{"compound": "tetragonal CuP2Y", "space_group": "I-4m2", "method": "DFT-PBEsol", "remark": "doubtful", "mean Fermi velocity [10⁵ m/s]": 4.535}
{"compound": "SrMgC2O6", "space_group": "R-3", "system": "-2% biaxial strain in the (0001) plane", "method": "DFT-HSE06", "computed smallest direct gap [eV]": 7.354}
{"compound": "monoclinic Br2CdClRb", "space_group": "P21/m", "method": "PET-OMAD-S (machine-learned potential)", "volume [Å³ per atom]": 31.8}
{"compound": "tetragonal Al4Co5Ge", "space_group": "P4/mmm", "system": "uniaxial strain ∥ [001]: +1%, transverse dimensions constant", "method": "r²SCAN+rVV10", "net magnetic moment [μB per atom]": 0.18}
{"compound": "tetragonal Re5V3", "space_group": "P4/mmm", "method": "PET-OMat-S (machine-learned potential)", "remark": "without LO-TO splitting", "highest zone-center phonon frequency [cm⁻¹]": 306}
{"compound": "Cu2AlBSe4", "space_group": "I-4", "method": "DFT-PBEsol", "elastic Debye temperature [K]": 335.3}
{"compound": "monoclinic Al2Au2SSe3", "space_group": "C2", "method": "DFT-r2SCAN", "remark": "without LO-TO splitting", "highest zone-center phonon frequency [cm⁻¹]": 392}
{"compound": "tetragonal BV", "space_group": "I41/amd", "method": "DFT-PBEsol", "resistivity at 300 K [μΩ cm]": 12.3, "experiment": "BV (Cmcm): resistivity 35 μΩ cm (approximate)"}